First-principles data

Task: estimate the r2SCAN+rVV10 result for benzoic acid adsorbed on clean (110) facet of W (simulation cell cross-section 1.13 nm²).
Answer: shortest distance from the molecule's O to the surface's W 2.05 Å, shortest distance from the molecule's C to the surface's W 2.19 Å, max. Δd/d_0 of the molecule's O-C bonds on adsorption 10 % and Q_Bader(adsorbate) -1.86 e